crystal; symmetry; case; theory; remark; result
Ti₃Ru₄Al; -; (100) surface slab, ~9 Å thick ({110} of the parent cubic lattice); v2-sregTM; -; mean density of states in a window of roughly ±0.2 eV centred on EF 0.631 states/eV per atom
Sc₂Ag₂Al; Cmmm; -; r2SCAN-L; -; mean density of states in a window of roughly ±0.2 eV centred on EF 0.825 states/eV per atom
Pt₇Au₂; P-31m; -; GGA-PBEsol; -; "mean density of states in a window of roughly ±0.2 eV centred on EF 1.338 states/eV per atom; polycrystalline shear modulus in the Voigt-Reuss-Hill approximation 60.56 GPa; Young's modulus (Voigt–Reuss–Hill average) 168.7 GPa; C11 366.1 GPa; C12 213.9 GPa; C13 206.0 GPa"
CoSn₄; P4/nbm; (100) face, 9.3-Å-thick slab; r²SCAN; -; mean density of states in a window of roughly ±0.2 eV centred on EF 0.643 states/eV per atom
Sc3CAs; Cmcm; -; r²SCAN; -; mean density of states in a window of roughly ±0.2 eV centred on EF 0.703 states/eV per atom
La2O; P4/mmm; (110) surface, 12.8 Å film; HSE; -; mean density of states in a window of roughly ±0.2 eV centred on EF 0.697 states/eV per atom
RhSn; P6₃/mmc; (11-20) face, 7.8-Å-thick slab; MS-B86bl; -; mean density of states in a window of roughly ±0.2 eV centred on EF 0.377 states/eV per atom
NiCu₂Al; I-4m2; (100) face, 5.4-Å-thick slab; MS-PBEl; doubtful; mean density of states in a window of roughly ±0.2 eV centred on EF 0.478 states/eV per atom
BaAuIn₃; I4mm; (100) face, 9.5-Å-thick slab; r²SCAN; -; mean density of states in a window of roughly ±0.2 eV centred on EF 0.560 states/eV per atom
Ca₂RhZn₃; P6₃/mmc; (10-10) face, 4.6-Å-thick slab; r²SCAN; -; mean density of states in a window of roughly ±0.2 eV centred on EF 0.668 states/eV per atom
VNiSi; Pnma; (010) face, 3.5-Å-thick slab; r²SCAN; -; "mean density of states in a window of roughly ±0.2 eV centred on EF 0.781 states/eV per atom; near-EF spin polarization 38.62 %; maximum local spin moment 1.329 Bohr magnetons"
Ca4PtAu; C2/c; (001) surface, 5.5 Å film; GGA-PBEsol; -; mean density of states in a window of roughly ±0.2 eV centred on EF 0.682 states/eV per atom
titanium monotelluride (TiTe); P4/nmm; -; HSE06+D3(BJ); -; "mean density of states in a window of roughly ±0.2 eV centred on EF 0.400 states/eV per atom; ⟨vF⟩ 2.896 10⁵ m/s"
Nb₅Pd₄As₄; -; (110) surface slab, thickness of about 7 Å, with substitution of the outermost Pd by Ni; HSE; -; mean density of states in a window of roughly ±0.2 eV centred on EF 0.321 states/eV per atom
Pd₃Sn₄; R-3m; -; GGA-PBEsol; -; mean density of states in a window of roughly ±0.2 eV centred on EF 0.354 states/eV per atom
Co₇Ni₂; P-31m; -; r²SCAN; -; "mean density of states in a window of roughly ±0.2 eV centred on EF 0.894 states/eV per atom; near-EF spin polarization -71.06 %; maximum local spin moment 2.012 Bohr magnetons"
Y₃AsS₂; P-3m1; -; TASK; -; mean density of states in a window of roughly ±0.2 eV centred on EF 0.332 states/eV per atom
Sc6Sb3AsSe2; C2/m; (010) surface, 11.8 Å film; r2SCAN+D3(BJ); -; mean density of states in a window of roughly ±0.2 eV centred on EF 0.491 states/eV per atom
Hf2Nb3TiC6; C2/m; (100) surface, 4.8 Å film; BEEF-vdW; -; mean density of states in a window of roughly ±0.2 eV centred on EF 0.610 states/eV per atom
MgRh₂; -; (10-10) surface slab, thickness of about 13 Å, with substitution of the outermost Mg by Cd; GGA-PBEsol; -; mean density of states in a window of roughly ±0.2 eV centred on EF 0.918 states/eV per atom
Zr6AlO; R-3; (11-20) surface, 8.4 Å film; GGA-PBEsol; -; mean density of states in a window of roughly ±0.2 eV centred on EF 1.123 states/eV per atom
La₂PdIn₂; C2/m; (010) face, 8.0-Å-thick slab; r2SCAN+SOC; -; mean density of states in a window of roughly ±0.2 eV centred on EF 0.748 states/eV per atom
CoSi; P21/c; (100) surface, 7.6 Å film; GGA-PBEsol; -; mean density of states in a window of roughly ±0.2 eV centred on EF 0.500 states/eV per atom
Ca3Rh; Pnma; (100) surface, 7.6 Å film; GGA-PBEsol; doubtful; mean density of states in a window of roughly ±0.2 eV centred on EF 0.649 states/eV per atom